Ru deposited on Ru(0001) by thermal ALD with sequential pulses of Ru(C₆H₆)(tmm) and O₂ (doses: 10 Pa for 2 s then 100 Pa for 10 s, with 5 s purges, tmm: trimethylenemethane) was studied in a mean-field microkinetic model on optB88-vdW//rev-vdW-DF2 (worse than guessing on published processes) (remark: this model missed its lab check; the model has no sink for the precursor's carbon, so any that stays limits growth; self-limited growth), where its net Ru growth per cycle at 400 °C equals 4.4 atoms/nm².